[scalar-relativistic Hartree-Fock] single gas-phase pair of neutral Li and Hg atoms, lowest electronic state found, head-on collision, by centre-of-mass energy (remark: not checked against measurements): distance of closest approach r0 at E = 1000 eV = 0.3617 Å, distance of closest approach r0 at E = 3000 eV = 0.2254 Å
[scalar-relativistic CCSD(T)] single gas-phase pair of neutral Cr and Rb atoms, lowest electronic state found, head-on collision, by centre-of-mass energy (remark: not checked against measurements): distance of closest approach r0 at E = 3 eV = 1.959 Å, distance of closest approach r0 at E = 10 eV = 1.637 Å, distance of closest approach r0 at E = 30 eV = 1.353 Å, distance of closest approach r0 at E = 300 eV = 0.809 Å, distance of closest approach r0 at E = 1000 eV = 0.570 Å, distance of closest approach r0 at E = 3000 eV = 0.3931 Å
[scalar-relativistic LDA] single gas-phase pair of neutral Ca and Re atoms, lowest electronic state found, head-on collision, by centre-of-mass energy (remark: not checked against measurements): distance of closest approach r0 at E = 300 eV = 0.840 Å, distance of closest approach r0 at E = 1000 eV = 0.614 Å, distance of closest approach r0 at E = 3000 eV = 0.4368 Å
[scalar-relativistic LDA] single gas-phase pair of neutral F and Co atoms, lowest electronic state found, head-on collision, by centre-of-mass energy (remark: not checked against measurements): distance of closest approach r0 at E = 1000 eV = 0.3926 Å, distance of closest approach r0 at E = 3000 eV = 0.2483 Å
[scalar-relativistic r²SCAN] single gas-phase pair of neutral Ar and Sc atoms, lowest electronic state found, head-on collision, by centre-of-mass energy (remark: not checked against measurements): distance of closest approach r0 at E = 1000 eV = 0.4709 Å, distance of closest approach r0 at E = 3000 eV = 0.3068 Å
[scalar-relativistic CCSD(T)] an isolated pair of neutral F and Cl atoms, lowest electronic state found, head-on collision, by centre-of-mass energy (remark: not checked against measurements): distance of closest approach r0 at E = 1000 eV = 0.3509 Å, distance of closest approach r0 at E = 3000 eV = 0.2155 Å
[scalar-relativistic ωB97M-V] single gas-phase pair of neutral N and Ir atoms, lowest electronic state found, head-on collision, by centre-of-mass energy (remark: not checked against measurements): distance of closest approach r0 at E = 300 eV = 0.666 Å, distance of closest approach r0 at E = 1000 eV = 0.4668 Å, distance of closest approach r0 at E = 3000 eV = 0.3146 Å
[scalar-relativistic Hartree-Fock] an isolated pair of neutral K and Mo atoms, lowest electronic state found, head-on collision, by centre-of-mass energy (remark: not checked against measurements): distance of closest approach r0 at E = 1 eV = 2.653 Å, distance of closest approach r0 at E = 3 eV = 2.206 Å, distance of closest approach r0 at E = 10 eV = 1.752 Å, distance of closest approach r0 at E = 30 eV = 1.408 Å, distance of closest approach r0 at E = 100 eV = 1.070 Å, distance of closest approach r0 at E = 300 eV = 0.815 Å